DFT results

BaCu2Ir (R-3m, no. 166)
functional: PET-OMat-S (machine-learned potential)
remark: without LO-TO splitting
top zone-centre optical mode: 216 cm-1

C2FeV2 (Cmc2_1, no. 36)
functional: SevenNet-l3i5 (machine-learned potential)
remark: without LO-TO splitting
top zone-centre optical mode: 677 cm-1

CoMn2Mo6Ni3 (P4mm, no. 99)
functional: PET-OMat-S (machine-learned potential)
remark: without LO-TO splitting
top zone-centre optical mode: 274 cm-1

B3ReU (P6_3/mmc, no. 194), +3.6% biaxial strain in the (0001) plane
functional: r2SCAN
remark: without LO-TO splitting
top zone-centre optical mode: 857 cm-1

V5Ru (P4/mmm)
functional: PBEsol
remark: without LO-TO splitting
top zone-centre optical mode: 321 cm-1

H2Ra2S (I4/mmm, no. 139)
functional: PET-MAD-S 1.6 (machine-learned potential)
remark: without LO-TO splitting
top zone-centre optical mode: 807 cm-1

AsCa2N3 (Cmc2_1, no. 36)
functional: MACE-MPA-0 (machine-learned potential)
remark: without LO-TO splitting
top zone-centre optical mode: 690 cm-1

As2In4Sr (C2/m, no. 12)
functional: PET-OMat-S (machine-learned potential)
remark: without LO-TO splitting
top zone-centre optical mode: 156 cm-1

V12W2SiGe (Fm-3)
functional: PET-OMat-S (machine-learned potential)
remark: without LO-TO splitting
top zone-centre optical mode: 334 cm-1

Al4NbRu5 (P4/mmm, no. 123)
functional: PBEsol
remark: without LO-TO splitting
top zone-centre optical mode: 356 cm-1

Mn3NiSi4Y2 (P-4m2, no. 115)
functional: PET-OMat-S (machine-learned potential)
remark: without LO-TO splitting
top zone-centre optical mode: 410 cm-1

PPt5Ti (P4/mmm, no. 123)
functional: PET-OMat-S (machine-learned potential)
remark: without LO-TO splitting
top zone-centre optical mode: 325 cm-1

ScMn3Au12 (P4/mmm)
functional: MACE-MPA-0 (machine-learned potential)
remark: not the ground state; without LO-TO splitting
top zone-centre optical mode: 184 cm-1

Cu2GaTe4Zn (I-4, no. 82)
functional: PBEsol
remark: without LO-TO splitting
top zone-centre optical mode: 199 cm-1

PdNi3 (I4/mmm)
functional: EAM (force field)
remark: without LO-TO splitting
top zone-centre optical mode: 280 cm-1

In3N6Sc2Y (P3m1, no. 156)
functional: N12
remark: without LO-TO splitting
top zone-centre optical mode: 594 cm-1